According to r2SCAN+rVV10, Cmcm Sr3Sn2O7(100) on F-43m ZnSe(100) has a work of separation of 1.02 J/m², a shortest distance across of 1.93 Å and an interface dipole of -2.53 eV.
According to r2SCAN+rVV10, 1T'-MoTe<sub>2</sub>(001) covered by TiB<sub>2</sub>(0001) has a work of separation of 2.27 J/m², a shortest distance across of 2.66 Å and a contact potential of 0.08 eV.
According to r2SCAN+rVV10, CdAs<sub>2</sub>(100) covered by PtS(112) has a work of separation of 1.51 J/m², a shortest distance across of 2.41 Å and an interface dipole of 1.44 eV.
At the r2SCAN+rVV10 level, Cu<sub>3</sub>Sn(001) covered by V<sub>2</sub>B<sub>3</sub>(010) shows a work of separation of 3.29 J/m², a shortest distance across of 2.20 Å and a contact potential of -0.41 eV.
According to r2SCAN+rVV10, Pca21 ZrO2(110) on P3121 Se(10-10) has a work of separation of 0.55 J/m², a shortest distance across of 2.29 Å and an interface dipole of -0.47 eV.
According to r2SCAN+rVV10, the Ga(010)–tungsten carbide-structured MoC(10−11) interface has a work of separation of 2.86 J/m², a work of adhesion (at most twice the metal's surface energy) of 2.64 J/m², a contact angle of 0 degrees and a spacing of 1.75 Å.
At the r2SCAN+rVV10 level, NdNbO<sub>4</sub>(22-1) covered by La<sub>2</sub>SiO<sub>5</sub>(100) shows a work of separation of 1.86 J/m², a shortest distance across of 2.37 Å and an interface dipole of -1.84 eV.
According to r2SCAN+rVV10, Pmc21 AlInN2(100) [wurtzite (11-20)] on F-43m SiGe(110) has a work of separation of 2.19 J/m², a shortest distance across of 1.71 Å and an interface dipole of -0.82 eV.
According to r2SCAN+rVV10, Tl<sub>2</sub>O(0001) covered by BeSe(111)A has a work of separation of 0.44 J/m², a shortest distance across of 2.92 Å and an interface dipole of 0.59 eV.
At the r2SCAN+rVV10 level, Bi<sub>12</sub>GeO<sub>20</sub>(100) covered by TaB(010) (remark: this method failed a lab check: work of separation) shows a work of separation of 3.56 J/m².
According to r2SCAN+rVV10, Fm-3m Ni(100) on Fm-3m CaO(100) (remark: this method failed a lab check: work of separation) has a work of separation of 1.44 J/m².
According to r2SCAN+rVV10, Mo<sub>5</sub>Si<sub>3</sub>(100) covered by V<sub>3</sub>Sb(100) has a work of separation of 4.21 J/m², a shortest distance across of 2.34 Å and a contact potential of -0.90 eV.